DFT results

Compound, Space group, Case, experiment, Method, Remark, Result
TmTl, -, "(110) film, about 11 Å thick, with Hg for the outermost Tl", -, HSE12s, -, total magnetic moment per atom 0.89 μ_B/atom
wurtzite gallium(III) arsenide, P63mc, "S_As, 1 in 24", -, HSE06, doubtful: it includes the strain energy of another functional's geometry, substitution energy E_sub 0.86 eV
ScZr3N, Pm-3m, "neutral Sc vacancy, 35-atom cell", -, LDA, -, DOS within ~0.4 eV of E_F 0.907 states/eV per atom
H4Hg2N2BrCl, Pmm2, -, -, MACE-MPA-0+D3(BJ) (machine-learned potential), -, transverse sound velocity v_t of the polycrystalline aggregate 1.185 km s⁻¹; Debye temperature from elastic constants 157.0 K
tetragonal LaScTiIr2, I-4m2, -, -, OFR2, doubtful: it includes the strain energy of another functional's geometry, ΔH_f -0.82 eV per atom
Rh5Ge3, -, "slab model of the (100) surface, about 14 Å thick, with Pt for the outermost Rh", -, r2SCAN, -, workfunction 4.89 eV
monoclinic In5GaAl2N2P6, Cm, -, -, PET-OMAD-S (machine-learned potential), -, polycrystalline longitudinal sound velocity 5.342 km s⁻¹; transverse sound velocity v_t of the polycrystalline aggregate 2.840 km s⁻¹; Debye temperature from elastic constants 343.4 K
Cs4BeAsP, R3m, -, -, PBE0+SOC, -, theoretical electronic band gap 2.22 eV
monoclinic La4PtAu3Ge8, Cm, -, -, PBEsol, doubtful, DOS within ~0.4 eV of E_F 0.338 states/eV per atom
tetragonal Cu3AlTe4, I-42m, "v_Cu× (site 1 of 2), 32-atom cell", -, r2SCAN-L, -, DOS within ~0.4 eV of E_F 0.633 states/eV per atom
hexagonal Ta2Se3Te, P-6m2, "Cl_Se (site 3 of 3), 1 in 18", -, r2SCAN+D3(BJ), -, DOS within ~0.4 eV of E_F 0.685 states/eV per atom
orthorhombic Ba2SrS3(010), Immm, 9.3 Å film, -, HSE06, -, E_surf 0.34 J m⁻²
rhombohedral magnesium orthovanadate, R-3m, -, "Mg3V2O8 (Cmce): optical gap 3.85 eV (fundamental absorption boundary, optical absorption)", HSEsol, -, theoretical electronic band gap 5.09 eV
SrMg2PtGe, I4mm, "(100) surface, 8.8 Å film", -, HSE06, -, theoretical electronic band gap 0.00 eV
hexagonal CaAuAs, P-6m2, -, -, PBEsol, without LO-TO splitting, highest optical phonon frequency at Γ 194 1/cm
monoclinic Hf5Ti3Mo6, Pm, -, -, r2SCAN, -, DOS within ~0.4 eV of E_F 1.195 states/eV per atom; ΔE_mix vs. R-3m Ti4Mo3 and R-3m Hf4Mo3 10.03 meV per atom